Simulation summary

At the PET-OMat-S+D3(BJ) (machine-learned potential) level, Na<sub>2</sub>TaNO<sub>6</sub> (space group R32) shows a volume of 14 Å³/atom.

At the DFT (LDA) level, PtPd2Ni (space group Pmm2) shows a magnetic moment of 0.3 μB/atom.